Simulation summary

r²SCAN+U+rVV10 predicts that NiIrCl₅ [Immm] has a theoretical band gap of 0.00 eV. DFT (r2SCAN) gives MnCo₂Si₂ [C2/m] (remark: the magnetic order is undecided) a largest atomic moment of 3.17 μB, a magnetisation of 0.68 T and a size of the spin polarisation at Fermi level of 34 %. DFT (r2SCAN) predicts that Ba₂Ga₂Se₅ [Pbca] has a formation energy of -1.53 eV/atom. AFQMC on cohesion (against r²SCAN+rVV10) gives HgZnSe2 [R3m] a correction by AFQMC to the cohesive energy of -0.13 eV per atom. r²SCAN+rVV10 gives RhC2O5 [Pca21] a density of 3.38 g/cm³, an energy above competing phases of 79 meV/atom and a cohesive energy of 5.59 eV/atom. DFT (r2SCAN) predicts that VCrMn4Co6B6 [Pmm2] has a density of 7.36 g/cm³, an energy above competing phases of 31 meV/atom, a cohesive energy of 5.18 eV/atom and a states at Fermi level of 0.36 per eV per atom. r²SCAN+rVV10 predicts that ScHf₃(CN₂)₃N₃ [P2₁] has a net magnetic moment of 0.00 μB/atom. DFT (r2SCAN) gives Y₃AlN₄ [Pmc2₁] a net magnetic moment of 0.00 μB/atom. r²SCAN+U predicts that BaCr2RuO6 [P312] has a volume of 12.9 Å³/atom. DFT (r2SCAN) predicts that the (112) face of SrCaNi₂O₄ [I4/mmm] has a surface energy of 1.00 J/m2. r²SCAN+DMFT at 600 K, paramagnetic predicts that Pb₃Cu₈O₁₆ [P-4] (double counting: following, bands: r2scan, kelvin: 600) has a paramagnet's gap by DMFT of 0.0 eV, a mass enhancement by DMFT of 1.23, an electronic heat capacity coefficient γ by DMFT, per formula unit of 30.3 mJ/(mol K²), a paramagnet's largest lasting local moment along one axis by DMFT of 0.12 μB and a largest instantaneous local moment along one axis by DMFT of 0.82 μB. DFT (r2SCAN) gives Mn₅SiO₁₂ [Cmmm] a twist of the spin spiral of 352 ° per nm, a period of the spin spiral of 10 Å and an angle from collinear of the spiral's nearest spins that turn of 81 °. DFT (r2SCAN) gives LiCu₃Ni₂Ge₂S₈ [P2] a formation energy of -0.53 eV/atom. DFT (r2SCAN) gives Na₂YBe₂Ni₇Al₁₂O₃₆ [Pm] a shear modulus of 119 GPa and a Young's modulus of 295 GPa. hybrid DFT (HSE06) predicts that double perovskite Ca₂ScSbO₆ has a theoretical band gap of 5.78 eV. DFT (r2SCAN) predicts that Ba5Ru2O9(O2) [C2/c] has a shear modulus of 42 GPa and a Young's modulus of 110 GPa.